First-principles data

In the lab, AlN (P63mc) shows an ionisation energy of 9.5 eV (air-exposed epitaxial film, unchanged after sputter and anneal, synchrotron ARUPS). With PBEsol, we obtain for the (001) facet of B1 AlN (8.1 Å film) an ionization potential of 4.89 eV.

In the lab, CdSe (wurtzite, P63mc) shows an ionisation energy of 6.62 eV (photothreshold). Calculations on the (112̄0) facet of hexagonal CdSe (8.6 Å film) with PBE0@PBE yield an ionization potential of 6.78 eV.

With optB88-vdW, we obtain for the (11-20) surface of CuPt-ordered InAlP2 (R3m) (8.1 Å film) an ionization potential of 5.74 eV.

As measured, AgCl (Fm-3m) has an ionisation energy of 6 eV (photoemission threshold). Calculations on the (001) facet of rock-salt AgCl (8.4 Å film) with PBEsol yield an ionization potential of 5.64 eV.

With HSE06@PBE, we obtain for a sheet of ZnSnI2Br4 an ionization potential of 7.30 eV.

Calculations on the (100) facet of AlAsGa₂Sb₂ (Imm2) (8.6 Å film) with revTPSS yield an ionization potential of 4.73 eV.

With PBE, we obtain for a (001) film of LiI (about 15 Å thick, with Na for the outermost Li) an ionization potential of 5.71 eV.

Calculations on the (010) facet of GeN₄Si₂ (P2₁/m) (5.9 Å film) with PBEsol yield an ionization potential of 6.24 eV.